Simulation summary

We ran r²SCAN ΔSCF on a lithium-on-gallium substitution in gallium monophosphide (charge -2, atom: Ga with 4 P at 2.31 to 2.38 Å, 3.8 Å from the defect) (remark: such values missed their lab check, which had only other elements; one k-point can split like atoms by about 0.3 eV) and found that its Ga 2p core-level shift relative to the perfect crystal is -0.67 eV, its Ga 2p initial-state CLS vs. defect-free bulk is -0.67 eV and its core-hole screening component of the gallium 2p XPS chemical shift vs. the defect-free crystal is 0.00 eV. We ran LAK ΔSCF on r²SCAN geometries on a Ga atom (neighbours O at 1.85, 1.86, 1.92 and 1.96 Å; nearest metal Ga at 3.03 Å; 3.26 Å from the defect) at interstitial H (charge +1; as a hydroxyl; nearest metals Ga at 2.4 Å, Ga at 2.5 Å, Ga at 2.8 Å, Ga at 3.0 Å and Ga at 3.1 Å) in amorphous Ga2O3 (remark: not checked against measurements; a learned potential made the glass; includes a lasting rearrangement of the glass; without the cell's charged background, about 0.2 eV higher per unit of positive charge) and found that its Ga 2p binding energy relative to the average for gallium in the defect-free film is 0.36 eV. We ran LAK ΔSCF on r²SCAN geometries on a Ga atom (neighbours O at 1.84, 1.90 and 1.94 Å; H at 1.56 Å; nearest metal Ga at 2.98 Å; 1.56 Å from the defect) at an O vacancy holding one H (charge +1; as H on metal; the missing O was bonded to 3 Ga; nearest metals Ga at 1.6 Å, Ga at 2.7 Å, Ga at 3.2 Å, Ga at 3.4 Å and Zn at 3.4 Å) in amorphous ternary oxide containing gallium and zinc in a mole ratio of 2 to 1 (remark: not checked against measurements; a learned potential made the glass; without the cell's charged background, about 0.2 eV higher per unit of positive charge) and found that its Ga 2p binding energy relative to the average for gallium in the defect-free film is -0.07 eV.